According to binary-encounter-Bethe (BEB) theory on G0W0 levels//ωB97X-D3(BJ), gaseous Mn(EtCp)(OH) (name: (ethylcyclopentadienyl)(hydroxo)manganese) (remark: not checked against measurements) has a Maxwell-averaged electron ionisation rate coefficient ⟨σv⟩ at T$_e$ = 2 eV of 8.1e-16 m³/s, a Maxwell-averaged electron ionisation rate coefficient ⟨σv⟩ at T$_e$ = 3 eV of 5.5e-15 m³/s, a Maxwell-averaged electron ionisation rate coefficient ⟨σv⟩ at T$_e$ = 5 eV of 3.2e-14 m³/s and a Maxwell-averaged electron ionisation rate coefficient ⟨σv⟩ at T$_e$ = 10 eV of 1.6e-13 m³/s.
At the binary-encounter-Bethe (BEB) theory on G0W0 levels//ωB97X-D3(BJ) level, gaseous Sb(OMe)3 (name: trimethoxoantimony) (remark: not checked against measurements) shows a Maxwell-averaged electron ionisation rate coefficient ⟨σv⟩ at T$_e$ = 2 eV of 3.7e-16 m³/s, a Maxwell-averaged electron ionisation rate coefficient ⟨σv⟩ at T$_e$ = 3 eV of 3.2e-15 m³/s, a Maxwell-averaged electron ionisation rate coefficient ⟨σv⟩ at T$_e$ = 5 eV of 2.2e-14 m³/s and a Maxwell-averaged electron ionisation rate coefficient ⟨σv⟩ at T$_e$ = 10 eV of 1.2e-13 m³/s.
According to binary-encounter-Bethe (BEB) theory on G0W0 levels//ωB97X-D3(BJ), gaseous Ni(CO)2(PH3) (name: dicarbonyl(phosphine)nickel) (remark: not checked against measurements) has a Maxwell-averaged electron ionisation rate coefficient ⟨σv⟩ at T$_e$ = 2 eV of 7e-16 m³/s, a Maxwell-averaged electron ionisation rate coefficient ⟨σv⟩ at T$_e$ = 3 eV of 4e-15 m³/s, a Maxwell-averaged electron ionisation rate coefficient ⟨σv⟩ at T$_e$ = 5 eV of 2.1e-14 m³/s and a Maxwell-averaged electron ionisation rate coefficient ⟨σv⟩ at T$_e$ = 10 eV of 1e-13 m³/s.
According to binary-encounter-Bethe (BEB) theory on G0W0 levels//ωB97X-D3(BJ), gaseous Al(allyl)2 (name: bis(allyl)aluminium) (remark: not checked against measurements) has a Maxwell-averaged electron ionisation rate coefficient ⟨σv⟩ at T$_e$ = 2 eV of 1.3e-15 m³/s, a Maxwell-averaged electron ionisation rate coefficient ⟨σv⟩ at T$_e$ = 3 eV of 7.4e-15 m³/s, a Maxwell-averaged electron ionisation rate coefficient ⟨σv⟩ at T$_e$ = 5 eV of 3.7e-14 m³/s and a Maxwell-averaged electron ionisation rate coefficient ⟨σv⟩ at T$_e$ = 10 eV of 1.6e-13 m³/s.
According to binary-encounter-Bethe (BEB) theory on G0W0 levels//ωB97X-D3(BJ), gaseous Ta(NEt)H3 (name: (ethylimido)trihydridotantalum) (remark: not checked against measurements) has a Maxwell-averaged electron ionisation rate coefficient ⟨σv⟩ at T$_e$ = 2 eV of 4.2e-16 m³/s, a Maxwell-averaged electron ionisation rate coefficient ⟨σv⟩ at T$_e$ = 3 eV of 3.5e-15 m³/s, a Maxwell-averaged electron ionisation rate coefficient ⟨σv⟩ at T$_e$ = 5 eV of 2.2e-14 m³/s and a Maxwell-averaged electron ionisation rate coefficient ⟨σv⟩ at T$_e$ = 10 eV of 1.1e-13 m³/s.
According to binary-encounter-Bethe (BEB) theory on G0W0 levels//ωB97X-D3(BJ), gaseous SeH(SH) (name: hydrido(sulfanyl)selenium) (remark: not checked against measurements) has a Maxwell-averaged electron ionisation rate coefficient ⟨σv⟩ at T$_e$ = 2 eV of 4.1e-16 m³/s, a Maxwell-averaged electron ionisation rate coefficient ⟨σv⟩ at T$_e$ = 3 eV of 3e-15 m³/s, a Maxwell-averaged electron ionisation rate coefficient ⟨σv⟩ at T$_e$ = 5 eV of 1.7e-14 m³/s and a Maxwell-averaged electron ionisation rate coefficient ⟨σv⟩ at T$_e$ = 10 eV of 7.8e-14 m³/s.
At the binary-encounter-Bethe (BEB) theory on G0W0 levels//ωB97X-D3(BJ) level, gaseous YCl2(OSiMe3) (name: dichloro(trimethylsiloxo)yttrium) (remark: not checked against measurements) shows a Maxwell-averaged electron ionisation rate coefficient ⟨σv⟩ at T$_e$ = 2 eV of 5.1e-16 m³/s, a Maxwell-averaged electron ionisation rate coefficient ⟨σv⟩ at T$_e$ = 3 eV of 4.8e-15 m³/s, a Maxwell-averaged electron ionisation rate coefficient ⟨σv⟩ at T$_e$ = 5 eV of 3.4e-14 m³/s and a Maxwell-averaged electron ionisation rate coefficient ⟨σv⟩ at T$_e$ = 10 eV of 1.8e-13 m³/s.
At the binary-encounter-Bethe (BEB) theory on G0W0 levels//ωB97X-D3(BJ) level, gaseous Mo(CO)3(PH3) (name: tricarbonyl(phosphine)molybdenum) (remark: not checked against measurements) shows a Maxwell-averaged electron ionisation rate coefficient ⟨σv⟩ at T$_e$ = 2 eV of 1.4e-15 m³/s, a Maxwell-averaged electron ionisation rate coefficient ⟨σv⟩ at T$_e$ = 3 eV of 7.6e-15 m³/s, a Maxwell-averaged electron ionisation rate coefficient ⟨σv⟩ at T$_e$ = 5 eV of 3.7e-14 m³/s and a Maxwell-averaged electron ionisation rate coefficient ⟨σv⟩ at T$_e$ = 10 eV of 1.6e-13 m³/s.
According to binary-encounter-Bethe (BEB) theory on G0W0 levels//ωB97X-D3(BJ), gaseous Pb(OH)3 (name: trihydroxolead) (remark: not checked against measurements; too low, as an outer core shell is left out) has a Maxwell-averaged electron ionisation rate coefficient ⟨σv⟩ at T$_e$ = 2 eV of 2.1e-16 m³/s, a Maxwell-averaged electron ionisation rate coefficient ⟨σv⟩ at T$_e$ = 3 eV of 1.8e-15 m³/s, a Maxwell-averaged electron ionisation rate coefficient ⟨σv⟩ at T$_e$ = 5 eV of 1.3e-14 m³/s and a Maxwell-averaged electron ionisation rate coefficient ⟨σv⟩ at T$_e$ = 10 eV of 6.7e-14 m³/s.
At the binary-encounter-Bethe (BEB) theory on G0W0 levels//ωB97X-D3(BJ) level, gaseous Bi(OH)3 (name: trihydroxobismuth) (remark: not checked against measurements) shows a Maxwell-averaged electron ionisation rate coefficient ⟨σv⟩ at T$_e$ = 2 eV of 1.8e-16 m³/s, a Maxwell-averaged electron ionisation rate coefficient ⟨σv⟩ at T$_e$ = 3 eV of 1.7e-15 m³/s, a Maxwell-averaged electron ionisation rate coefficient ⟨σv⟩ at T$_e$ = 5 eV of 1.2e-14 m³/s and a Maxwell-averaged electron ionisation rate coefficient ⟨σv⟩ at T$_e$ = 10 eV of 6.7e-14 m³/s.
At the binary-encounter-Bethe (BEB) theory on G0W0 levels//ωB97X-D3(BJ) level, gaseous MoFCl (name: chlorofluoromolybdenum) (remark: not checked against measurements) shows a Maxwell-averaged electron ionisation rate coefficient ⟨σv⟩ at T$_e$ = 2 eV of 3.5e-16 m³/s, a Maxwell-averaged electron ionisation rate coefficient ⟨σv⟩ at T$_e$ = 3 eV of 2.6e-15 m³/s, a Maxwell-averaged electron ionisation rate coefficient ⟨σv⟩ at T$_e$ = 5 eV of 1.6e-14 m³/s and a Maxwell-averaged electron ionisation rate coefficient ⟨σv⟩ at T$_e$ = 10 eV of 7.5e-14 m³/s.
At the binary-encounter-Bethe (BEB) theory on G0W0 levels//ωB97X-D3(BJ) level, gaseous MnCp(NH2) (name: amido(cyclopentadienyl)manganese) (remark: not checked against measurements) shows a Maxwell-averaged electron ionisation rate coefficient ⟨σv⟩ at T$_e$ = 2 eV of 8.9e-16 m³/s, a Maxwell-averaged electron ionisation rate coefficient ⟨σv⟩ at T$_e$ = 3 eV of 5.6e-15 m³/s, a Maxwell-averaged electron ionisation rate coefficient ⟨σv⟩ at T$_e$ = 5 eV of 3e-14 m³/s and a Maxwell-averaged electron ionisation rate coefficient ⟨σv⟩ at T$_e$ = 10 eV of 1.4e-13 m³/s.